First-principles data

Compound; System; Theory; Remark; Result
a 6-atom Rh cluster on α-cristobalite SiO2(101) with 4.9 F per nm²; lowest form found, unreacted with the surface; rev-vdW-DF2; "the same calculation in r2SCAN+rVV10 missed its lab check; an atom lies within the surface; rests on an intact structure that is metastable against reacting with the surface"; E_detach (one atom to an isolated adatom) 3.03 eV
6-atom Ir cluster on the Ag(111) surface; lowest form found, unreacted with the surface; r2SCAN+rVV10; "this method missed its lab check; rests on an intact structure that is metastable against reacting with the surface"; E_detach (one atom to an isolated adatom) 3.02 eV
Cu_5 on β-Si₃N₄(101̄0) (4.5 NH₂ nm⁻² and 4.5 NH nm⁻²); lowest form found, unreacted with the surface; r2SCAN+rVV10; "this method missed its lab check; may include a change of the surface itself; an atom lies within the surface"; E_detach (one atom to an isolated adatom) 1.67 eV
3-atom tungsten nucleus on the clean GaN(101̄0) surface; lowest form found, unreacted with the surface; rev-vdW-DF2; "the same calculation in r2SCAN+rVV10 missed its lab check; rests on an intact structure that is metastable against reacting with the surface"; E_detach (one atom to an isolated adatom) 1.30 eV
a 5-atom Mo cluster on Ir(111); lowest form found, unreacted with the surface; r2SCAN+rVV10; "this method missed its lab check; rests on an intact structure that is metastable against reacting with the surface"; E_detach (one atom to an isolated adatom) 0.61 eV
Sb_5 cluster on the clean Ti-terminated TiN(111) surface; lowest form found, unreacted with the surface; r2SCAN+rVV10; "this method missed its lab check; a larger cell may hold a lower, longer shape; the program warned about an electronic state; the slab's magnetism may be an artefact"; E_detach (one atom to an isolated adatom) -0.39 eV
a 4-atom Cu cluster on Si(111), with one CH3 on each top Si atom; lowest form found, unreacted with the surface; rev-vdW-DF2; "the same calculation in r2SCAN+rVV10 missed its lab check; an atom lies within the surface; may include a change of the surface itself; includes the cost of raising sunken adatoms to the surface"; E_detach (one atom to an isolated adatom) 0.87 eV
a 5-atom Cu cluster on bare ZrN(100); lowest form found, unreacted with the surface; r2SCAN+rVV10; "this method missed its lab check; the program warned about an electronic state"; E_detach (one atom to an isolated adatom) 1.26 eV
5-atom Sb cluster on the W(110) surface; lowest form found, unreacted with the surface; RPBE; "the same calculation in r2SCAN+rVV10 missed its lab check; a larger cell may hold a lower, longer shape"; E_detach (one atom to an isolated adatom) -0.16 eV
Mo_3 on single-layer MoS₂; lowest form found, unreacted with the surface; r2SCAN+rVV10; "this method missed its lab check; rests on an intact structure that is metastable against reacting with the surface; the flat form isn't level"; E_detach (one atom to an isolated adatom) 2.41 eV
a 5-atom Co cluster on Al(111); lowest form found, unreacted with the surface; RPBE; "the same calculation in r2SCAN+rVV10 missed its lab check; a larger cell may hold a lower, longer shape; rests on an intact structure that is metastable against reacting with the surface"; E_detach (one atom to an isolated adatom) 0.74 eV
a 6-atom Al cluster on bare θ-TaN(0001), ending in Ta; lowest form found, unreacted with the surface; r2SCAN+rVV10; "this method missed its lab check; a larger cell may hold a lower, longer shape; the program warned about an electronic state; the slab's magnetism may be an artefact"; "E_detach (one atom to an isolated adatom) 1.07 eV; energy to split into supported clusters of 4 and 2 atoms 1.89 eV"